Calculated properties

| Formula | Symmetry | Theory | Result |
|---|---|---|---|
| CePb₂KBr₈ | P2/m | r2SCAN+U | EFG tensor eigenvalue V_zz for K 0.46 ×10²¹ V/m²; (V_xx − V_yy)/V_zz at the K site 0.86; K quadrupolar coupling magnitude 0.671 MHz; highest nuclear quadrupole resonance frequency of potassium 0.375 MHz; EFG tensor eigenvalue V_zz for Pb -8.11 ×10²¹ V/m²; (V_xx − V_yy)/V_zz at the Pb site 0.35 |
| InMg₂Ca₃ | Cmmm | DFT-r2SCAN | EFG tensor eigenvalue V_zz for Mg -0.39 ×10²¹ V/m²; (V_xx − V_yy)/V_zz at the Mg site 0.43; Mg quadrupolar coupling magnitude 1.90 MHz; highest nuclear quadrupole resonance frequency of magnesium 0.551 MHz; EFG tensor eigenvalue V_zz for In 4.05 ×10²¹ V/m²; (V_xx − V_yy)/V_zz at the In site 0.00 |
| InLa | Pmma | DFT-r2SCAN | EFG tensor eigenvalue V_zz for La -9.51 ×10²¹ V/m²; (V_xx − V_yy)/V_zz at the La site 0.14; La quadrupolar coupling magnitude 47.4 MHz; highest nuclear quadrupole resonance frequency of lanthanum 10.1 MHz; EFG tensor eigenvalue V_zz for In -6.95 ×10²¹ V/m²; (V_xx − V_yy)/V_zz at the In site 0.14 |
| Au₂Sr₆N | P2₁/c | DFT-r2SCAN | EFG tensor eigenvalue V_zz for N 0.83 ×10²¹ V/m²; (V_xx − V_yy)/V_zz at the N site 0.93; N quadrupolar coupling magnitude 0.410 MHz; highest nuclear quadrupole resonance frequency of nitrogen 0.402 MHz |